Calculated properties

r2SCAN+D3(BJ) run on ordered Ga₀.₇₅Al₀.₂₅As₀.₂₅Sb₀.₇₅ (Cm) (remark: doubtful: it includes the strain energy of another functional's geometry) finished: formation energy from the elements = -0.26 eV atom⁻¹
PET-OMat-S (machine-learned potential) run on YHfPt₄Al₂ (P6̄m2) finished: formation energy from the elements = -1.15 eV atom⁻¹
hybrid DFT (HSE06) run on Ga₄PNSb₂ (Pmm2) finished: N(E) within ~0.2 eV of EF = 0.052 states/eV per atom
DFT-PBEsol run on MgPtPd2 (P4/mmm) finished: incompressibility = 171 GPa